Computed values

According to HSE06, monoclinic Ni$_{2}$Al$_{5}$(001) (#15) (9.9 Å film) has a density of states N(E) averaged over approximately E$_{F}$ ± 0.2 eV of 0.289 states/eV per atom. At the HSE06 level, tetragonal CaMg$_{4}$Ag$_{2}$(001) (#136) (9.1 Å film) (remark: doubtful: the k-mesh, or the interpolation on it, may be too coarse) shows an E$_{vac}$ − E$_{F}$ of 3.51 eV. According to PET-OMat-S (machine-learned potential), rhombohedral LaAg$_{2}$Zn (#166) has a G$_{VRH}$ of 16.89 GPa, a Young's modulus E in the Hill approximation of 46.29 GPa, a C11 of 97.72 GPa, a C12 of 58.40 GPa, a C13 of 42.77 GPa and a C33 of 68.26 GPa. At the HSE06 level, W4PtCuAl10 (I4/mmm) shows a density of states N(E) averaged over approximately E$_{F}$ ± 0.4 eV of 0.228 states/eV per atom, a G$_{VRH}$ of 102.7 GPa, a Young's modulus E in the Hill approximation of 256.8 GPa, a C11 of 352.6 GPa, a C12 of 93.48 GPa and a C13 of 81.45 GPa. At the r2SCAN level, a neutral vacancy on the Sb sublattice ($\mathrm{V_{Sb}}$) (4-fold site) in tetragonal BaCu$_{2}$Sb$_{2}$ (#129) (30-atom cell) shows a density of states N(E) averaged over approximately E$_{F}$ ± 0.4 eV of 0.305 states/eV per atom. According to mBEEF, hexagonal HfV$_{2}$B$_{6}$(10$\bar{1}$0) (#191) (18.2 Å film) (remark: doubtful: it includes the strain energy of another functional's geometry) has an E$_{surf}$ of 3.47 J/m2. At the r2SCAN level, RbAg3CdC6N6 (P312) shows an a-axis length of 7.086 Å and a c of 8.276 Å. At the HSE06 level, a neutral vacancy on the C sublattice ($\mathrm{V_{C}}$) in cubic MgTi$_{3}$C (#221) (40-atom cell, from the pure elements) (remark: doubtful: it includes the strain energy of another functional's geometry) shows a formation enthalpy of 3.49 eV. At the r2SCAN+SOC level, hexagonal Al$_{2}$C (#194) shows a density of states N(E) averaged over approximately E$_{F}$ ± 0.4 eV of 0.043 states/eV per atom. According to HSE06, a (100) film of EuZnSbF (about 8 Å thick, with As for the outermost Sb) has a VBM depth below vacuum of 3.18 eV. According to r2SCAN, Ag-site Au ($\mathrm{Au_{Ag}}$) in orthorhombic K$_{3}$Ag$_{2}$F$_{7}$ (#68) (1 in 4) has a substitution energy of 1.03 eV. According to QSGW, Rb2In2Se3S (Pm) has a theoretical electronic band gap of 2.58 eV. According to r2SCAN, O-site S ($\mathrm{S_{O}}$) (2-fold site) in orthorhombic In$_{2}$TiO$_{5}$ (#63) (1 in 30) has an a-axis length of 3.985 Å, a b of 10.57 Å, a c of 10.36 Å, a doped-site bond distance d$_{avg}$, averaged over the 2 nearest neighbours of 2.399 Å and a lattice volume change on a per-atom basis of 2.228 %. According to PBEsol, tetragonal SrAgZnSi$_{2}$(100) (#119) (6.4 Å film) has an E$_{surf}$ of 1.11 J/m2. According to r2SCAN, Ge3Si2C (P3m1) has a density of states N(E) averaged over approximately E$_{F}$ ± 0.2 eV of 0.073 states/eV per atom. At the HSE06 level, trigonal Co$_{6}$Ni$_{7}$Cu (#156) (remark: doubtful: the cell isn't fully relaxed) shows a density of states N(E) averaged over approximately E$_{F}$ ± 0.4 eV of 0.401 states/eV per atom, a spin polarization near the Fermi level of -44.50 % and a maximum site-projected spin moment of 2.142 μB.